Calculated properties

At the r2SCANh level, Bi2Sr2Ba [P-3m1] (remark: doubtful: it includes the strain energy of another functional's geometry) shows a ΔE_mix vs. P-3m1 Sr3Bi2 and P-3m1 Ba3Bi2 of -15.88 meV atom⁻¹.
At the HSE06 level, Ba2SrBi2 [P-3m1] (remark: doubtful: it includes the strain energy of another functional's geometry) shows a ΔE_mix vs. P-3m1 Sr3Bi2 and P-3m1 Ba3Bi2 of 20.93 meV atom⁻¹.